First-principles data

## Zr4Al3 (P6/mmm), 0.2 at.% Al-rich
r2SCAN + transition-state theory with r2SCAN vibrations results
remark: this method missed its lab check on diffusion in compounds; leaves out a mechanism that could be faster; a lower path may exist
activation energy for net-transport (non-tracer) diffusion of Al along the c axis at 300 °C: 4.52 eV
lg D of Al parallel to c at 100 °C, mass-transport diffusivity rather than tracer diffusivity, D in cm² s⁻¹: -61.3
lg D of Al parallel to c at 300 °C, mass-transport diffusivity rather than tracer diffusivity, D in cm² s⁻¹: -40.0
lg D of Al parallel to c at 400 °C, mass-transport diffusivity rather than tracer diffusivity, D in cm² s⁻¹: -34.1
D_0,c(Al), net-transport diffusivity, not tracer: 0.6 cm²/s
V_a of D_Al parallel to the c-axis (net-transport diffusivity, not tracer): 0.40 atomic volumes

## Ge•(O₂Ge) dangling bond near the Ge(001)/GeO2 boundary in interface model 2, 1.1 Å into the amorphous GeO2 from interface 1, total charge +1, reaction: Ge-H + H on an anion → bare Ge + H2
HISS results
remark: one path at one site in one model; the bonds that change differ from those named; not checked against measurements
forward barrier height: 1.69 eV
reverse barrier: 0.66 eV
reaction energy: 1.03 eV